Calculated properties

formula & case & method & remark & harmonic wavenumber (intensity-weighted mean) [cm-1] & harmonic wavenumber with D in place of H [cm-1] \\
\hline
α-cristobalite SiO2(101) with a single-silanol density of 4.9 nm⁻² & band of the O-H stretch of weakly hydrogen-bonded OH bonded to Si (the higher in wavenumber of 2 such; 2 modes per cell) at the reacting site before the step O-H* + HfCp2Me2 → O-Hf(C5H5)2Me* + CH4, 1.6 nm² surface cell & r2SCAN+rVV10 & such values missed their lab check in r2SCAN+rVV10 & 3773 & 2748 \\